Relaxed structures from a DFT study of a vacancy of Cd in CdTe (F-43m)

They can include metastable forms and reference structures, such as a clean host or a free molecule. Learned potentials proposed many of the starting structures, and made any amorphous part.

A periodic cell (Cd107Te108, charge -1, net moment 1 μB), relaxed in HSE06:
215
Lattice="0 0 19.6721 0 19.6724 0 -19.6724 0 0" pbc="T T T"
Cd -6.535 -0.001 0.002
Cd -9.841 3.27 -0.001
Cd -13.144 6.529 0.008
Cd -0.004 6.517 0.004
Cd -16.402 9.832 -0.001
Cd -9.837 9.836 -0.001
Cd -0.002 13.136 0.003
Cd -13.157 19.668 0.005
Cd -16.517 3.16 0.095
Te -18.225 1.45 1.513
Te -11.487 1.637 1.635
Te -4.908 1.675 1.608
Te -14.792 4.881 1.626
Te -8.201 4.919 1.637
Te -1.638 4.885 1.639
Te -18.035 8.187 1.636
Te -11.484 8.188 1.632
Te -4.913 8.193 1.641
Te -14.753 11.472 1.637
Te -8.186 11.486 1.633
Te -1.634 11.473 1.634
Te -18 14.762 1.613
Te -11.479 14.761 1.64
Te -4.883 14.789 1.621
Te -14.79 18.034 1.639
Te -8.198 18.04 1.633
Te -1.646 18.023 1.649
Cd -16.457 0.112 3.187
Cd -19.56 3.22 3.187
Cd -9.844 0.007 3.272
Cd -3.256 0.087 3.258
Cd -13.13 3.282 3.274
Cd -6.548 3.279 3.266
Cd -16.39 6.545 3.275
Cd -3.257 6.533 3.257
Cd -9.838 6.559 3.275
Cd -19.667 9.829 3.273
Cd -13.113 9.836 3.275
Cd -6.549 9.839 3.271
Cd -16.394 13.123 3.268
Cd -9.833 13.126 3.271
Cd -3.263 13.125 3.263
Cd -19.596 16.41 3.263
Cd -13.141 16.416 3.257
Cd -6.546 16.412 3.261
Te -14.762 1.636 4.909
Te -8.194 1.642 4.912
Te -1.609 1.676 4.913
Te -18.035 4.913 4.91
Te -11.476 4.919 4.916
Te -4.916 4.921 4.917
Te -14.752 8.197 4.917
Te -8.193 8.202 4.914
Te -1.64 8.193 4.913
Te -18.03 11.477 4.914
Te -11.469 11.48 4.914
Te -4.908 11.489 4.908
Te -14.752 14.756 4.917
Te -8.182 14.766 4.907
Te -1.623 14.783 4.89
Te -11.479 18.033 4.912
Te -18 18.06 4.911
Te -4.883 18.052 4.884
Cd -13.126 0.003 6.546
Cd -6.541 0.008 6.541
Cd -16.393 3.28 6.546
Cd -19.67 6.549 6.547
Cd -3.272 9.839 6.549
Cd -19.666 13.129 6.544
Cd -16.394 16.405 6.55
Cd -9.833 16.403 6.547
Cd -3.263 16.41 6.547
Cd -0.002 19.67 6.537
Cd -9.838 3.277 6.556
Cd -3.268 3.281 6.551
Cd -13.118 6.554 6.558
Cd -6.554 6.557 6.553
Cd -16.395 9.835 6.557
Cd -9.835 9.838 6.555
Cd -13.115 13.12 6.553
Cd -6.551 13.122 6.551
Te -18.034 1.639 8.192
Te -11.48 1.638 8.197
Te -4.913 1.642 8.196
Te -14.756 4.916 8.202
Te -8.197 4.919 8.197
Te -1.636 4.92 8.202
Te -18.034 8.192 8.197
Te -11.474 8.198 8.197
Te -4.914 8.202 8.193
Te -14.752 11.476 8.197
Te -8.192 11.481 8.192
Te -1.634 11.484 8.189
Te -18.03 14.759 8.196
Te -11.469 14.759 8.192
Te -4.908 14.765 8.184
Te -14.753 18.036 8.201
Te -8.186 18.04 8.187
Te -1.634 18.039 8.2
Cd -16.402 0.002 9.841
Cd -9.837 0.002 9.837
Cd -3.272 0.007 9.845
Cd -13.124 3.271 9.845
Cd -6.558 3.277 9.839
Cd 0.001 3.271 9.841
Cd -16.401 6.548 9.845
Cd -9.84 6.554 9.839
Cd -3.276 6.56 9.838
Cd -13.118 9.834 9.839
Cd -6.555 9.838 9.835
Cd 0.001 9.835 9.838
Cd -16.395 13.116 9.838
Cd -9.835 13.118 9.835
Cd -3.272 13.124 9.834
Cd -19.666 16.4 9.844
Cd -13.113 16.398 9.837
Cd -6.549 16.402 9.834
Te -14.766 1.638 11.49
Te -8.197 1.637 11.482
Te -1.635 1.638 11.487
Te -18.033 4.907 11.489
Te -11.48 4.915 11.48
Te -4.917 4.919 11.476
Te -14.756 8.193 11.48
Te -8.197 8.198 11.475
Te -1.631 8.189 11.484
Te -18.034 11.475 11.48
Te -11.474 11.476 11.475
Te -4.914 11.48 11.471
Te -14.752 14.756 11.476
Te -8.193 14.759 11.471
Te -1.64 14.76 11.479
Te -18.035 18.037 11.486
Te -11.484 18.041 11.485
Te -4.913 18.032 11.48
Cd -6.545 0.003 13.126
Cd -9.846 3.271 13.126
Cd -3.275 3.284 13.129
Cd -13.128 6.545 13.128
Cd -0.007 6.531 13.142
Cd -6.559 6.554 13.119
Cd -16.401 9.828 13.124
Cd -9.84 9.833 13.118
Cd -3.276 9.834 13.113
Cd -19.67 13.126 13.124
Cd -13.118 13.114 13.119
Cd -6.554 13.119 13.115
Cd -16.39 16.398 13.128
Cd -9.838 16.398 13.114
Cd -3.257 16.416 13.14
Cd -13.144 19.665 13.144
Cd -16.424 3.249 13.156
Cd -0.004 19.669 13.156
Te -18.05 1.624 14.804
Te -11.491 1.638 14.767
Te -4.907 1.636 14.762
Te -14.765 4.907 14.766
Te -8.202 4.915 14.757
Te -1.627 4.885 14.788
Te -18.033 8.184 14.766
Te -11.48 8.192 14.757
Te -4.917 8.197 14.754
Te -14.756 11.471 14.757
Te -8.197 11.476 14.754
Te -1.636 11.471 14.753
Te -18.035 14.763 14.76
Te -11.476 14.757 14.754
Te -4.917 14.756 14.752
Te -14.792 18.047 14.792
Te -8.201 18.036 14.754
Te -1.638 18.034 14.787
Cd -9.841 0.002 16.403
Cd -13.159 3.248 16.425
Cd -6.544 3.28 16.393
Cd -16.424 6.516 16.424
Cd -9.847 6.547 16.402
Cd -3.275 6.544 16.389
Cd -13.124 9.827 16.402
Cd -6.558 9.834 16.396
Cd 0.001 9.831 16.402
Cd -16.393 13.127 16.393
Cd -9.838 13.117 16.396
Cd -3.269 13.122 16.392
Cd -13.13 16.399 16.39
Cd -6.548 16.407 16.393
Cd -3.18 0.118 16.456
Cd -0.101 3.163 16.51
Cd -19.56 16.486 16.452
Cd -16.517 19.578 16.513
Te -8.191 1.639 18.034
Te -18.05 4.869 18.048
Te -11.491 4.905 18.034
Te -4.907 4.911 18.036
Te -14.766 8.183 18.034
Te -8.197 8.191 18.035
Te -1.635 8.186 18.035
Te -18.034 11.481 18.034
Te -11.48 11.476 18.035
Te -4.913 11.477 18.031
Te -14.762 14.764 18.036
Te -8.194 14.761 18.031
Te -1.609 14.76 17.996
Te -11.487 18.038 18.036
Te -4.908 18.065 17.997
Te -14.807 1.622 18.051
Te -1.499 1.45 18.223
Te -18.225 18.16 18.222
Cd -3.18 3.216 19.554
Cd -3.257 16.414 19.585
Cd -16.457 16.485 19.561
Cd -6.546 6.547 19.669
Cd -3.272 9.828 19.666
Cd -13.125 13.127 19.67
Cd -6.541 13.132 19.665
Cd -9.844 16.401 19.666

A periodic cell (Cd107Te108), relaxed in HSE06:
215
Lattice="0 0 19.6721 0 19.6724 0 -19.6724 0 0" pbc="T T T"
Cd -9.837 3.242 0
Cd 0 6.549 0
Cd -13.111 6.554 0.007
Cd -16.38 9.804 0.003
Cd -9.836 9.875 0
Cd 0 12.997 0
Cd -6.514 13.158 0.004
Cd -9.836 16.382 0
Cd -13.139 19.61 0.022
Cd -16.524 3.27 0.133
Cd -16.561 16.349 0.105
Te -0.984 17.956 0.982
Te -18.178 1.513 1.494
Te -11.501 1.624 1.635
Te -4.93 1.702 1.553
Te -14.754 4.922 1.641
Te -8.216 4.918 1.627
Te -1.638 4.92 1.639
Te -18.025 8.186 1.647
Te -11.452 8.197 1.631
Te -4.933 8.183 1.65
Te -14.713 11.432 1.631
Te -8.176 11.511 1.633
Te -11.49 14.765 1.64
Te -4.832 14.822 1.603
Te -14.833 18.029 1.642
Te -8.208 18.04 1.635
Te -1.662 11.422 1.662
Te -17.982 14.516 1.69
Cd -19.539 3.27 3.148
Cd -19.567 16.349 3.111
Cd -16.468 0.145 3.204
Cd -6.554 16.39 3.221
Cd -9.852 0.008 3.281
Cd -13.125 3.285 3.283
Cd -6.575 3.297 3.255
Cd -3.274 6.544 3.274
Cd -16.377 6.559 3.295
Cd -9.831 6.562 3.284
Cd -19.669 9.804 3.293
Cd -13.078 9.817 3.288
Cd -6.556 9.85 3.273
Cd -9.836 13.128 3.273
Cd -3.267 13.129 3.266
Cd -13.155 16.413 3.254
Cd -16.306 12.989 3.366
Cd -3.603 0.42 3.602
Te -1.602 14.822 4.832
Te -18.03 18.029 4.839
Te -14.756 1.641 4.916
Te -8.188 1.636 4.91
Te -1.554 1.701 4.928
Te -18.031 4.923 4.918
Te -11.468 4.917 4.919
Te -4.917 4.901 4.917
Te -14.739 8.204 4.933
Te -8.188 8.203 4.918
Te -1.649 8.183 4.933
Te -11.461 11.484 4.923
Te -4.908 11.494 4.909
Te -14.741 14.75 4.931
Te -8.178 14.772 4.901
Te -11.489 18.028 4.906
Te -4.912 18.018 4.913
Te -18.041 11.432 4.959
Cd -13.123 0 6.549
Cd -16.389 3.285 6.547
Cd -6.55 13.125 6.55
Cd -0.004 13.158 6.514
Cd -16.419 16.413 6.517
Cd -9.839 16.398 6.539
Cd -19.65 19.61 6.533
Cd -9.832 3.276 6.556
Cd -3.255 3.296 6.573
Cd -19.666 6.554 6.561
Cd -13.108 6.552 6.564
Cd -6.552 6.553 6.551
Cd -16.384 9.817 6.594
Cd -9.828 9.839 6.56
Cd -3.274 9.85 6.556
Cd -13.103 13.118 6.57
Cd -3.222 16.39 6.553
Cd -6.573 19.666 6.572
Te -18.037 1.624 8.171
Te -11.478 1.636 8.194
Te -4.91 1.636 8.188
Te -14.753 4.917 8.204
Te -8.194 4.917 8.195
Te -1.627 4.917 8.215
Te -18.041 8.197 8.22
Te -11.471 8.202 8.201
Te -4.917 8.203 8.188
Te -14.749 11.484 8.211
Te -8.192 11.49 8.193
Te -1.632 11.511 8.176
Te -18.032 14.765 8.182
Te -11.471 14.767 8.201
Te -4.901 14.772 8.178
Te -14.766 18.028 8.183
Te -8.2 18.025 8.2
Te -1.634 18.04 8.208
Cd -16.391 0.008 9.82
Cd -9.836 0.007 9.836
Cd 0 3.242 9.835
Cd -13.116 3.276 9.84
Cd -6.557 3.275 9.832
Cd -16.388 6.562 9.841
Cd -9.836 6.557 9.836
Cd -3.284 6.56 9.83
Cd -13.112 9.839 9.844
Cd -6.561 9.838 9.828
Cd 0 9.875 9.836
Cd -16.399 13.128 9.836
Cd -9.836 13.122 9.836
Cd -3.274 13.127 9.836
Cd -13.133 16.398 9.833
Cd -6.54 16.397 9.839
Cd 0 16.382 9.836
Cd -3.282 0.008 9.851
Te -14.762 1.636 11.484
Te -8.194 1.635 11.478
Te -1.635 1.624 11.5
Te -18.045 4.918 11.456
Te -11.477 4.917 11.478
Te -4.918 4.916 11.469
Te -14.754 8.203 11.484
Te -8.2 8.202 11.472
Te -1.63 8.196 11.452
Te -18.04 11.511 11.496
Te -11.48 11.49 11.48
Te -4.922 11.484 11.462
Te -14.771 14.772 11.494
Te -8.201 14.767 11.471
Te -1.64 14.765 11.49
Te -18.037 18.04 11.464
Te -11.472 18.025 11.472
Te -4.907 18.028 11.489
Cd -6.549 0 13.123
Cd -16.417 3.297 13.097
Cd -9.84 3.275 13.115
Cd -3.283 3.285 13.125
Cd -13.121 6.553 13.12
Cd -6.564 6.552 13.108
Cd -0.007 6.552 13.112
Cd -9.844 9.838 13.111
Cd -3.288 9.816 13.077
Cd -16.399 9.85 13.116
Cd -13.122 13.125 13.122
Cd -6.57 13.118 13.102
Cd -16.451 16.39 13.118
Cd -9.834 16.397 13.132
Cd -0.023 19.611 13.138
Cd -13.1 19.666 13.099
Cd -19.669 13.158 13.158
Cd -3.255 16.412 13.153
Te -18.119 1.702 14.742
Te -18.023 8.182 14.739
Te -4.932 8.203 14.739
Te -1.631 11.431 14.713
Te -8.21 11.484 14.749
Te -4.931 14.749 14.741
Te -11.484 1.636 14.762
Te -4.915 1.639 14.757
Te -14.755 4.901 14.755
Te -8.203 4.916 14.754
Te -1.64 4.92 14.756
Te -11.484 8.203 14.755
Te -14.763 11.494 14.764
Te -18.07 14.822 14.84
Te -11.494 14.772 14.771
Te -14.759 18.018 14.759
Te -8.183 18.028 14.765
Te -1.642 18.028 14.832
Cd -16.07 0.421 16.068
Cd -3.367 12.988 16.305
Cd -9.821 0.008 16.39
Cd -13.099 3.296 16.417
Cd -6.547 3.285 16.389
Cd -16.399 6.544 16.398
Cd -9.842 6.561 16.387
Cd -3.295 6.558 16.377
Cd -6.595 9.816 16.384
Cd -0.004 9.804 16.379
Cd -13.116 9.85 16.398
Cd -16.406 13.129 16.405
Cd -9.837 13.127 16.398
Cd -6.519 16.412 16.417
Cd -3.203 0.144 16.469
Cd -0.133 3.267 16.526
Cd -13.119 16.39 16.45
Cd -0.107 16.348 16.56
Te -8.172 1.624 18.037
Te -18.034 4.92 18.034
Te -11.457 4.917 18.045
Te -4.916 4.92 18.032
Te -14.739 8.183 18.022
Te -8.22 8.196 18.041
Te -1.647 8.186 18.025
Te -18.01 11.422 18.01
Te -4.959 11.431 18.041
Te -11.496 11.511 18.04
Te -1.691 14.515 17.981
Te -8.182 14.765 18.032
Te -11.464 18.04 18.038
Te -4.84 18.028 18.03
Te -14.744 1.701 18.118
Te -14.84 14.822 18.069
Te -1.491 1.508 18.181
Te -18.691 17.957 18.688
Cd -3.146 3.267 19.539
Cd -3.112 16.348 19.565
Cd -6.534 19.611 19.649
Cd -6.56 6.552 19.665
Cd -3.293 9.804 19.668
Cd -13.158 13.158 19.668

A periodic cell (Cd107Te108, charge -1, net moment 1 μB), relaxed in HSE06:
215
Lattice="0 0 19.6721 0 19.6724 0 -19.6724 0 0" pbc="T T T"
Cd -6.534 0 0
Cd -13.144 6.53 0.006
Cd -0.003 6.518 0.002
Cd -0.001 13.137 0.001
Cd -13.157 19.669 0.003
Cd -16.517 3.16 0.092
Te -18.224 1.451 1.512
Te -11.486 1.638 1.633
Te -4.907 1.677 1.606
Te -14.792 4.881 1.624
Te -8.2 4.92 1.635
Te -1.637 4.886 1.637
Te -18.034 8.188 1.634
Te -11.484 8.189 1.63
Te -4.912 8.194 1.639
Te -14.752 11.473 1.635
Te -8.186 11.487 1.632
Te -1.633 11.475 1.632
Te -18 14.764 1.611
Te -11.479 14.762 1.638
Te -4.883 14.79 1.62
Te -14.789 18.035 1.637
Te -8.198 18.041 1.631
Te -1.648 18.025 1.65
Cd -16.456 0.112 3.186
Cd -19.559 3.221 3.185
Cd -9.844 0.008 3.27
Cd -3.259 0.089 3.26
Cd -13.129 3.283 3.272
Cd -6.548 3.28 3.265
Cd -16.389 6.546 3.273
Cd -3.256 6.534 3.255
Cd -9.837 6.56 3.273
Cd -19.666 9.83 3.271
Cd -13.113 9.837 3.273
Cd -6.548 9.84 3.269
Cd -16.393 13.125 3.266
Cd -9.833 13.127 3.268
Cd -3.262 13.126 3.261
Cd -19.596 16.411 3.262
Cd -13.14 16.417 3.255
Cd -6.546 16.413 3.26
Te -14.761 1.637 4.907
Te -8.193 1.643 4.91
Te -1.609 1.678 4.911
Te -18.034 4.914 4.908
Te -11.476 4.92 4.914
Te -4.916 4.922 4.915
Te -14.752 8.198 4.915
Te -8.193 8.203 4.912
Te -1.64 8.195 4.911
Te -18.03 11.479 4.911
Te -11.469 11.481 4.912
Te -4.907 11.49 4.906
Te -14.751 14.758 4.915
Te -8.182 14.767 4.905
Te -1.623 14.784 4.889
Te -11.479 18.034 4.91
Te -18 18.061 4.91
Te -4.884 18.052 4.884
Cd -13.125 0.004 6.544
Cd -6.541 0.009 6.54
Cd -0.001 -0.001 6.536
Cd -16.393 3.281 6.544
Cd -3.268 3.282 6.549
Cd -19.67 6.55 6.545
Cd -3.271 9.84 6.547
Cd -19.665 13.129 6.543
Cd -6.55 13.123 6.549
Cd -16.393 16.406 6.548
Cd -9.833 16.404 6.545
Cd -3.262 16.411 6.546
Cd -9.838 3.278 6.554
Cd -13.117 6.555 6.556
Cd -6.553 6.558 6.552
Cd -16.395 9.836 6.554
Cd -9.834 9.839 6.553
Cd -13.115 13.121 6.551
Te -18.033 1.64 8.19
Te -11.479 1.639 8.195
Te -4.912 1.643 8.194
Te -14.755 4.917 8.2
Te -8.196 4.92 8.195
Te -1.636 4.921 8.2
Te -18.033 8.194 8.195
Te -11.473 8.199 8.195
Te -4.914 8.203 8.191
Te -14.752 11.477 8.194
Te -8.191 11.482 8.19
Te -1.633 11.485 8.187
Te -18.03 14.76 8.194
Te -11.469 14.76 8.191
Te -4.907 14.766 8.182
Te -14.752 18.037 8.199
Te -8.186 18.041 8.185
Te -1.633 18.04 8.198
Cd -16.401 0.003 9.839
Cd -9.837 0.003 9.836
Cd -3.272 0.008 9.843
Cd -19.67 3.272 9.84
Cd -13.124 3.272 9.844
Cd -6.557 3.278 9.837
Cd -16.4 6.55 9.843
Cd -9.839 6.556 9.837
Cd -3.275 6.561 9.837
Cd -13.118 9.835 9.837
Cd -6.555 9.839 9.833
Cd 0.001 9.836 9.836
Cd -16.394 13.117 9.836
Cd -9.834 13.119 9.833
Cd -3.271 13.125 9.832
Cd -19.666 16.401 9.843
Cd -13.112 16.399 9.835
Cd -6.548 16.403 9.832
Te -14.765 1.64 11.488
Te -8.196 1.639 11.48
Te -1.634 1.639 11.485
Te -18.032 4.908 11.487
Te -11.479 4.916 11.478
Te -4.916 4.92 11.474
Te -14.755 8.194 11.478
Te -8.196 8.199 11.473
Te -1.631 8.19 11.483
Te -18.033 11.476 11.478
Te -11.473 11.477 11.473
Te -4.914 11.481 11.469
Te -14.751 14.757 11.474
Te -8.192 14.76 11.469
Te -1.64 14.761 11.478
Te -18.034 18.038 11.484
Te -11.483 18.042 11.483
Te -4.912 18.034 11.478
Cd -6.545 0.005 13.124
Cd -9.846 3.272 13.124
Cd -3.274 3.285 13.127
Cd -13.127 6.546 13.126
Cd -0.006 6.532 13.14
Cd -6.559 6.555 13.117
Cd -16.4 9.828 13.123
Cd -9.839 9.835 13.116
Cd -3.275 9.836 13.111
Cd -19.67 13.127 13.122
Cd -13.117 13.116 13.117
Cd -6.553 13.121 13.114
Cd -16.389 16.399 13.126
Cd -9.837 16.399 13.112
Cd -3.256 16.417 13.138
Cd -13.143 19.666 13.142
Cd -16.423 3.25 13.154
Cd -0.003 19.67 13.154
Te -18.049 1.626 14.802
Te -11.49 1.639 14.765
Te -4.907 1.637 14.76
Te -14.764 4.908 14.764
Te -8.201 4.917 14.755
Te -1.626 4.885 14.787
Te -18.032 8.185 14.764
Te -11.479 8.194 14.755
Te -4.916 8.198 14.752
Te -14.755 11.472 14.755
Te -8.196 11.477 14.752
Te -1.636 11.472 14.751
Te -18.034 14.763 14.757
Te -11.475 14.758 14.752
Te -4.916 14.758 14.75
Te -14.791 18.048 14.79
Te -8.2 18.038 14.752
Te -1.637 18.035 14.785
Cd -9.84 0.003 16.401
Cd -13.158 3.249 16.423
Cd -6.543 3.281 16.391
Cd -16.423 6.517 16.422
Cd -9.846 6.548 16.4
Cd -3.274 6.545 16.388
Cd -19.67 9.833 16.4
Cd -13.124 9.828 16.4
Cd -6.557 9.835 16.394
Cd -16.392 13.128 16.391
Cd -9.837 13.118 16.394
Cd -3.267 13.124 16.39
Cd -13.129 16.4 16.388
Cd -6.547 16.408 16.392
Cd -19.558 16.487 16.45
Cd -3.179 0.119 16.454
Cd -0.1 3.163 16.509
Cd -16.516 19.58 16.51
Te -14.805 1.623 18.049
Te -8.19 1.64 18.032
Te -18.049 4.87 18.047
Te -11.49 4.907 18.033
Te -4.907 4.912 18.035
Te -14.765 8.184 18.032
Te -8.196 8.192 18.033
Te -1.634 8.187 18.033
Te -18.033 11.482 18.032
Te -11.479 11.477 18.033
Te -4.912 11.479 18.029
Te -14.76 14.765 18.034
Te -8.193 14.762 18.029
Te -1.609 14.762 17.995
Te -11.486 18.039 18.034
Te -4.907 18.066 17.995
Te -1.499 1.45 18.221
Te -18.223 18.161 18.22
Cd -3.179 3.217 19.552
Cd -3.257 16.415 19.584
Cd -16.456 16.486 19.558
Cd -9.84 3.271 19.669
Cd -6.544 6.548 19.667
Cd -16.402 9.833 19.669
Cd -9.837 9.836 19.669
Cd -3.272 9.829 19.664
Cd -13.125 13.128 19.668
Cd -6.54 13.133 19.663
Cd -9.844 16.402 19.664

A periodic cell (Cd107Te108, charge -2), relaxed in HSE06:
215
Lattice="0 0 19.6721 0 19.6724 0 -19.6724 0 0" pbc="T T T"
Cd -13.167 -0.001 0.001
Cd -6.509 -0.002 0.002
Cd -9.838 3.266 0.001
Cd -13.132 6.541 0.005
Cd -6.543 6.539 -0.002
Cd -0.002 6.506 0.002
Cd -16.407 9.835 0.001
Cd -9.838 9.835 0.001
Cd -3.27 9.835 0.001
Cd -6.544 13.129 0.004
Cd -0.002 13.164 0.001
Cd -9.838 16.403 0.001
Cd -16.489 3.185 0.102
Cd -3.188 16.486 0.102
Te -18.19 1.485 1.486
Te -1.489 18.187 1.486
Te -11.487 1.633 1.636
Te -4.882 1.634 1.638
Te -14.77 4.903 1.631
Te -8.194 4.91 1.642
Te -1.637 4.879 1.638
Te -18.039 8.186 1.637
Te -11.481 8.192 1.638
Te -4.913 8.191 1.642
Te -14.763 11.479 1.642
Te -8.195 11.477 1.638
Te -1.637 11.484 1.636
Te -18.039 14.792 1.636
Te -11.482 14.76 1.641
Te -4.906 14.767 1.631
Te -14.795 18.036 1.637
Te -8.189 18.036 1.637
Cd -16.49 0.1 3.186
Cd -19.574 3.185 3.187
Cd -0.104 16.487 3.186
Cd -3.188 19.571 3.187
Cd -9.838 -0.001 3.269
Cd -13.134 3.274 3.276
Cd -6.527 3.252 3.254
Cd -16.399 6.539 3.276
Cd -9.836 6.549 3.273
Cd -3.255 6.524 3.255
Cd -13.124 9.837 3.273
Cd -6.553 9.833 3.274
Cd -0.002 9.835 3.269
Cd -16.422 13.147 3.253
Cd -9.841 13.121 3.273
Cd -3.277 13.131 3.276
Cd -13.15 16.419 3.253
Cd -6.542 16.396 3.276
Te -14.771 1.628 4.905
Te -8.194 1.639 4.913
Te -1.638 1.634 4.881
Te -18.044 4.903 4.906
Te -11.478 4.914 4.917
Te -4.915 4.912 4.915
Te -14.758 8.195 4.917
Te -8.197 8.194 4.918
Te -1.642 8.191 4.913
Te -18.034 11.479 4.913
Te -11.479 11.476 4.918
Te -4.918 11.475 4.917
Te -14.761 14.758 4.914
Te -8.198 14.755 4.917
Te -1.631 14.768 4.905
Te -18.039 18.036 4.88
Te -11.482 18.031 4.913
Te -4.906 18.041 4.906
Cd -13.133 0.002 6.543
Cd -0.002 -0.001 6.509
Cd -16.399 3.274 6.541
Cd -3.255 3.252 6.526
Cd 0.001 6.541 6.544
Cd -13.127 13.123 6.549
Cd -0.006 13.129 6.543
Cd -16.422 16.419 6.525
Cd -3.277 16.396 6.541
Cd -6.544 19.668 6.543
Cd -9.836 3.271 6.552
Cd -6.551 6.547 6.55
Cd -13.121 6.553 6.555
Cd -16.402 9.837 6.551
Cd -9.838 9.835 6.554
Cd -3.275 9.833 6.552
Cd -6.556 13.118 6.555
Cd -9.841 16.399 6.552
Te -18.039 1.633 8.189
Te -11.481 1.635 8.195
Te -4.913 1.639 8.194
Te -14.758 4.914 8.198
Te -8.197 4.914 8.198
Te -1.642 4.91 8.194
Te -18.038 8.192 8.195
Te -11.478 8.195 8.198
Te -4.918 8.194 8.198
Te -14.758 11.476 8.197
Te -8.198 11.474 8.198
Te -1.638 11.477 8.195
Te -18.034 14.76 8.193
Te -11.479 14.755 8.197
Te -4.918 14.755 8.198
Te -14.763 18.031 8.193
Te -8.195 18.034 8.195
Te -1.637 18.036 8.189
Cd -16.407 -0.001 9.837
Cd -9.838 -0.001 9.838
Cd -3.27 -0.001 9.837
Cd -13.123 3.271 9.839
Cd -6.552 3.271 9.836
Cd -0.002 3.266 9.838
Cd -16.402 6.549 9.839
Cd -3.274 6.549 9.836
Cd -9.838 6.552 9.838
Cd -13.121 9.835 9.837
Cd -6.555 9.835 9.838
Cd -0.002 9.835 9.838
Cd -16.403 13.121 9.835
Cd -9.838 13.118 9.837
Cd -3.275 13.12 9.839
Cd -13.124 16.399 9.835
Cd -6.553 16.399 9.839
Cd -0.002 16.403 9.837
Te -14.763 1.639 11.481
Te -8.194 1.634 11.481
Te -1.636 1.633 11.487
Te -18.034 4.91 11.482
Te -11.478 4.914 11.479
Te -4.916 4.913 11.479
Te -14.758 8.194 11.478
Te -8.198 8.194 11.478
Te -1.637 8.191 11.481
Te -18.038 11.477 11.48
Te -11.478 11.474 11.477
Te -4.918 11.475 11.479
Te -14.758 14.755 11.477
Te -8.197 14.755 11.478
Te -1.642 14.759 11.481
Te -18.039 18.036 11.486
Te -11.481 18.034 11.48
Te -4.913 18.031 11.482
Cd -6.543 0.002 13.133
Cd -16.421 3.252 13.148
Cd -9.84 3.271 13.123
Cd -3.276 3.273 13.135
Cd -13.126 6.547 13.125
Cd -0.005 6.539 13.133
Cd -6.555 6.552 13.121
Cd -16.402 9.833 13.123
Cd -9.838 9.835 13.12
Cd -3.274 9.836 13.123
Cd -13.121 13.118 13.12
Cd -6.55 13.122 13.125
Cd 0.001 13.129 13.131
Cd -16.399 16.396 13.133
Cd -9.836 16.399 13.123
Cd -3.255 16.418 13.148
Cd -13.132 19.668 13.131
Cd -0.002 -0.002 13.166
Te -18.038 1.634 14.794
Te -11.482 1.638 14.762
Te -4.903 1.626 14.772
Te -14.76 4.912 14.76
Te -8.197 4.913 14.759
Te -1.63 4.9 14.772
Te -18.034 8.191 14.763
Te -11.478 8.194 14.758
Te -4.917 8.193 14.759
Te -14.758 11.475 14.758
Te -8.197 11.475 14.758
Te -1.642 11.478 14.763
Te -18.044 14.767 14.77
Te -11.478 14.755 14.758
Te -4.915 14.757 14.76
Te -14.77 18.041 14.77
Te -8.194 18.031 14.763
Te -1.637 18.035 14.794
Cd -9.838 -0.001 16.406
Cd -13.149 3.252 16.42
Cd -6.54 3.273 16.399
Cd -16.421 6.524 16.42
Cd -9.839 6.549 16.401
Cd -3.276 6.537 16.399
Cd -13.123 9.833 16.401
Cd -6.552 9.836 16.401
Cd -0.002 9.835 16.406
Cd -16.399 13.131 16.398
Cd -9.836 13.12 16.401
Cd -3.255 13.146 16.42
Cd -13.134 16.396 16.398
Cd -6.527 16.418 16.42
Cd -3.184 0.098 16.491
Cd -0.102 3.181 16.491
Cd -19.574 16.486 16.487
Cd -16.489 19.571 16.487
Te -14.794 1.635 18.038
Te -8.189 1.633 18.039
Te -18.038 4.879 18.038
Te -11.482 4.91 18.034
Te -4.903 4.9 18.046
Te -14.763 8.191 18.034
Te -8.194 8.191 18.038
Te -1.636 8.186 18.039
Te -18.039 11.484 18.039
Te -11.48 11.477 18.037
Te -4.913 11.479 18.034
Te -14.771 14.767 18.044
Te -8.194 14.759 18.034
Te -1.638 14.791 18.038
Te -11.487 18.036 18.039
Te -4.882 18.035 18.038
Te -1.481 1.478 18.194
Te -18.19 18.187 18.187
Cd -3.184 3.181 19.574
Cd -16.49 16.487 19.572
Cd -13.132 13.129 19.67
